Computed values

La3Pt2In3 in P-62m | PBEsol | formation energy per atom: -0.8 eV/atom
KNaLaNbO5 in P4/nmm | r²SCAN | formation energy per atom: -2.9 eV/atom
Zr4CoNi3Ge4 in I-42m | PBEsol | formation energy per atom: -0.8 eV/atom
TiTa2Se4 in C2/m | HSE06 (remark: doubtful: it includes the strain energy of another functional's geometry) | formation energy per atom: -1.1 eV/atom
YCuSe2 in P3m1 | HSE06 | formation energy per atom: -1.5 eV/atom
lutetium pyrogermanate in C2/m | mBEEF | formation energy per atom: -2.9 eV/atom
La2AsBi in R-3m | r²SCAN+SOC (remark: doubtful: it includes the strain energy of another functional's geometry) | formation energy per atom: -1.6 eV/atom
Cs3Ag3P2 in R-3m | r²SCAN+D3(BJ) (remark: doubtful: it includes the strain energy of another functional's geometry) | formation energy per atom: -0.4 eV/atom
InGeS3 in P-31m | r²SCAN+D3(BJ) | formation energy per atom: -0.6 eV/atom
Au5Ag4Ge in P4/mmm | MS1 (remark: doubtful: it includes the strain energy of another functional's geometry) | formation energy per atom: 0.0 eV/atom
Ni6In2N in Fm-3m | LDA (remark: doubtful: it includes the strain energy of another functional's geometry) | formation energy per atom: -0.2 eV/atom
BiNO4 in Aem2 | MACE-MPA-0+D3(BJ) (machine-learned potential) | formation energy per atom: -0.9 eV/atom
Ti4Ag3Au5 in Imm2 | r²SCAN | formation energy per atom: -0.2 eV/atom
barium oxide in P63/mmc | HSE06 | formation energy per atom: -2.5 eV/atom; vs experiment: BaO (Fm-3m): formation enthalpy = -548 kJ/mol (298.15 K)
Sr3IrC3P2N in Pm | PET-OMat-S (machine-learned potential) | formation energy per atom: -0.4 eV/atom
KCdFBrCl in Pm | PBEsol+D3 (remark: doubtful: it includes the strain energy of another functional's geometry) | formation energy per atom: -1.9 eV/atom
Ti6PdSb in Pm-3 | PBEsol | formation energy per atom: -0.4 eV/atom
TiNbMn4 in P-3m1 | MACE-MPA-0 (machine-learned potential) | formation energy per atom: -0.3 eV/atom
Rh3Sn in Pm-3m | r²SCAN | formation energy per atom: -0.2 eV/atom
Ag6Cu in R-3 | MACE-MPA-0 (machine-learned potential) | formation energy per atom: 0.0 eV/atom
Ca3Hg2P4 in C2/m | r²SCAN | formation energy per atom: -0.8 eV/atom
La5PSb4 in I4/mmm | PET-MAD-S 1.6 (machine-learned potential) | formation energy per atom: -1.5 eV/atom
Pt6Ni2Al in C2/m | r²SCAN | formation energy per atom: -0.4 eV/atom
V4Pt5Pd in P4/mmm | r²SCAN | formation energy per atom: -0.6 eV/atom
RhCu4Zn5 in P4/mmm | PET-MAD-S 1.6 (machine-learned potential) | formation energy per atom: -0.2 eV/atom
Pb2SnS2Te in P-3m1 | r²SCAN | formation energy per atom: -0.5 eV/atom
Ge2SeTe in R3m, sheet, 1 layer | vdW-DF-cx (remark: doubtful: it includes the strain energy of another functional's geometry) | formation energy per atom: 0.0 eV/atom
YWN3 in C2/m | PBEsol | formation energy per atom: -1.0 eV/atom
BeZnS2 in Pmc21 | PBEsol | formation energy per atom: -0.9 eV/atom
CeNiAlSi3 in Cmcm | PET-OMat-S (machine-learned potential) (remark: doubtful: it relaxed to a cell whose proportions differ from the given one's by over 8%) | formation energy per atom: -0.5 eV/atom
In4Ga3Te6Se in P-1 | r²SCAN+D3(BJ)-ATM | formation energy per atom: -0.3 eV/atom
MgYCoCu3 in R3m | LDA (remark: doubtful: it includes the strain energy of another functional's geometry) | formation energy per atom: -0.2 eV/atom